amorphous InGaZnO4, O atom (bonded to 2 Ga and 2 Zn; 3.61 Å from the defect) at interstitial H (charge -1; as a hydroxyl; nearest metals Ga at 2.3 Å, Ga at 2.4 Å, Ga at 2.7 Å, Zn at 2.7 Å and Zn at 2.7 Å) by DFT-r2SCAN (remark: not checked against measurements; a learned potential made the glass; the structure isn't a minimum in HSE06; it may ionize in a larger cell; metals trap two of the electrons, and in HSE06 such forms are almost never as stable as charge +1; includes a lasting rearrangement of the glass; without the cell's charged background, about 0.2 eV higher per unit of positive charge; with the core hole its sign may differ) -> initial-state O 1s core-level shift (CLS) from the mean O binding energy in the defect-free film 0.44 eV, initial-state ΔBE(O 1s) vs. the same atom without the defect 0.44 eV